Computed values

MnAl3 [P42/mnm]
functional: MN15-L
DOS near E_F (about ±0.4 eV): 0.481 states/eV per atom
degree of spin polarisation around E_F: -39.22 %
maximum local spin moment: 2.361 Bohr magnetons

4H-tin disulfide, [11-20] axis strained by +2%, remaining dimensions unchanged
functional: HSE06+BSE
median energy of optical transitions: 5.545 eV

CoPt2In3 [P-3m1, no. 164]
functional: r2SCAN
DOS near E_F (about ±0.2 eV): 0.308 states/eV per atom
degree of spin polarisation around E_F: -10.40 %
maximum local spin moment: 1.781 Bohr magnetons

ZrPt2Sn [P42/mmc, no. 131]
functional: HSE06
formation energy from the elements: -0.80 eV/atom